Compound, Space group, System, Functional, Remark, Result
CaZn₂N₂, P-3m1, (0001) facet, r2SCAN meta-GGA, -, E_surf 0.93 J m-2
AgHg₂SbF₆, P-31m, -, r2SCAN+rVV10, -, formation energy per atom -1.82 eV per atom
TmSc4Ag5, P4/mmm, -, r2SCAN meta-GGA, -, mass per unit volume 7.22 g/cm³; energy relative to competing phases 4 meV per atom; DOS at the Fermi level 0.66 per eV per atom
Cd3Ni3Sb4O16, P21/c, -, r2SCAN+U, the magnetic order is undecided, maximum atomic magnetic moment μ_max 1.68 μ_B; μ0M 0.07 T; energy change from FM to the most stable non-FM ordering -19 meV per magnetic atom
PaNi₃, P6₃/mmc, -, r2SCAN meta-GGA, -, V/N 14.2 Å^3/atom
gamma-Ni₂SiO₄, -, -, Boltzmann equation in r2SCAN+U, -, mean relative phonon linewidth at 300 K (r2SCAN+U) 1.0 %
Sc₄ZnS₂, Cmcm, gap: HSE06, "Meep, on PBEsol", -, mask-induced best-focus difference between two pitches 6.9 nm; dense L/S contrast of the mask 96.4 %
MgZr₅Ru₆, Immm, (123) facet, r2SCAN meta-GGA, -, work function Φ 4.19 eV
Sr₄Ta₂O₉, P-3c1, -, DD-r2SCANH with spin-orbit coupling, -, "bandgap difference (lowest direct − fundamental, DD-r2SCANH) 0.00 eV"
Sr(N₃)₂, Fddd, -, r2SCANh, -, calculated energy band gap 4.88 eV
Ba₄GaTaO₈, Cmmm, -, HSE06 hybrid DFT, -, formation energy per atom -2.79 eV per atom
CuNi2TeO6, P1, -, HSE06 hybrid DFT, -, "phonon MFP at 50% of cumulative κL at 300 K from the HSE06 Boltzmann transport equation 45.6 nm; τ_4ph⁻¹/τ_tot⁻¹ for heat-carrying phonons at T = 300 K (HSE06, Boltzmann equation) 6.7 %"
BaYAgSe₃, Cmcm, -, r2SCANh, -, static εr 15.3
Cu₂SiSe₃, Cc, (11-2) facet, r2SCAN+D4, -, E_surf 0.56 J m-2
KTlSe, P21/m, -, HSE06 hybrid DFT, -, calculated Eg^dir 2.26 eV; mass per unit volume 4.97 g/cm³; energy relative to competing phases -22 meV per atom
MgMnTi2O6, R3, -, r2SCAN meta-GGA, -, "cutoff MFP giving half of the total lattice thermal conductivity at 300 K by the BTE with the r2SCAN meta-GGA 52.4 nm; 4-phonon to total scattering rate ratio for heat-carrying modes (phonon BTE, r2SCAN, 300 K) 4.8 %; bulk-normalised phonon thermal conductivity κph/κph,bulk at grain size d = 50 nm and T = 300 K (r2SCAN) 51.8 %"
Zr₂TiO₆, P4₂/mnm, -, an optimally tuned hybrid with spin-orbit coupling, -, calculated energy band gap 4.58 eV
Gd₃CuO₆, P-1, -, derived from displacements and Berry phases for the dielectric response (r2SCAN+U), -, frequency of the softest polar mode 95 cm⁻¹
Cu₂Mg(PO₄)₂, P1, -, r2SCAN+U, -, mean free path at which the normalized cumulative κph reaches 0.5 at 300 K in r²SCAN+U BTE calculations 50.0 nm; four-phonon scattering fraction for heat-carrying modes at 300 K from the Boltzmann transport equation with r2SCAN+U 9.3 %
K₂PtS₂, Immm, -, r2SCAN+rVV10, -, total magnetic moment per atom 0.00 μB/atom
Zr₂Nb₂C₃, R-3m, -, r2SCAN meta-GGA, -, V/N 13.5 Å^3/atom
ScPtAl, P-62m, -, DFT (PBEsol), -, shear modulus μ 36 GPa; E-modulus 98 GPa
Nb₄NiGa, P4/mcc, -, anisotropic Eliashberg theory in r2SCAN, -, "anisotropic Eliashberg Tc (r2SCAN, with any spin-orbit correction) 4.0 K"
La4SiO2, R-3m, -, "r2SCAN+rVV10, from the optical spectrum", -, intraband plasma energy ħω_p 2.77 eV